When Ge on Al's site in AuAl2 (Fm-3m) (rich limits set by the pure elements or spontaneous vacancies, ignoring other compounds) is calculated with RPBE on r2SCAN geometries (remark: not checked against measurements), the Ge impurity formation energy in the Au-rich limit, referenced to bulk Ge is 0.31 eV and the Ge impurity formation energy in the Al-rich limit, referenced to bulk Ge is 0.94 eV.
When Ga on C's site in MoC (P-6m2) is calculated with optB86b-vdW on r2SCAN geometries (remark: not checked against measurements), the heat of solution of gallium (references: bulk Ga, diamond-phase carbon) is 4.83 eV.